Simulation summary

## Sn₂AgTeSe₃ (space group R3̄m), neutral Sn-on-Se antisite, 28-atom host supercell
DFT (PBEsol) results
density of states within about 0.4 eV of the Fermi level: 0.339 states/eV per atom

## DyFe4Si2 (space group P42/mnm), (100) surface, 3.5 Å film
PBEsol+DMFT results
largest lasting moment of a d shell in the paramagnet: 2.274 μB
largest instantaneous moment of a d shell: 2.600 μB

## PdIr₅ (101̄0) surface (space group P3̄m1), film thickness 4.7 Å
r2SCAN meta-GGA results
surface energy: 2.80 J/m²

## Pd₂CaPAs (space group I4mm)
DFT (PBEsol) results
density of states within about 0.2 eV of the Fermi level: 0.367 states/eV per atom
shear modulus (Hill average): 40.09 GPa
Young's modulus (Hill average): 107.5 GPa
elastic constant C11: 173.0 GPa
elastic constant C12: 57.63 GPa
elastic constant C13: 94.80 GPa

## HfZrCoSi2 (space group C2/m), (010) surface, 7.7 Å film
DFT (PBEsol) results
work function: 4.31 eV

## Ag₅Pd₄ (space group I4/mmm)
r2SCAN meta-GGA results
density of states within about 0.2 eV of the Fermi level: 0.332 states/eV per atom

## Rh₂LaSrN₂ (space group P4̄m2), C at the N position, 1-in-8 replacement
HSE12s results
density of states within about 0.4 eV of the Fermi level: 0.259 states/eV per atom

## Al₂Ni₃PdHf₂ (space group P3m1), neutral Pd self-interstitial, 32-atom supercell, elemental reference states
DFT (PBEsol) results
formation energy: 0.12 eV

## Pd₂SrP₄ (space group I4/mmm)
HSE06 hybrid DFT results
formation energy: -0.74 eV per atom

## TiScLa₂O₆ (0 1 0) surface (space group P2₁/c), film thickness 8.5 Å
r2SCAN meta-GGA results
ionization energy: 2.87 eV

## Zn₄Ag (1 1 0) surface (space group Immm), film thickness 9.2 Å
DFT (PBEsol) results
work function: 4.54 eV

## HgCd₂Mg₂SSe₄ (space group Pm)
r2SCAN meta-GGA results
formation energy: -0.94 eV per atom